Within PBE+D3(BJ), HfSnSe₄ (No. 156) (at 1.5 GPa) is found to have an a-axis length of 3.742 Å, a cell length c of 11.96 Å, a calculated density of 7.021 g/cm^3, an average nearest-neighbor distance of 2.682 Å and an average Hf-site bond length (6 nearest neighbors) of 2.671 Å.
Within PBE+D3(BJ), 4H-SnS₂ is found to have an a-axis length of 3.666 Å, a cell length c of 11.64 Å, a calculated density of 4.482 g/cm^3 and an average nearest-neighbor distance of 2.582 Å. Experiment gives it a = 3.65, c = 11.8 Å (berndtite-4H). Experiment gives SnS2 (P-3m1) a density of 4.47 g/cm³.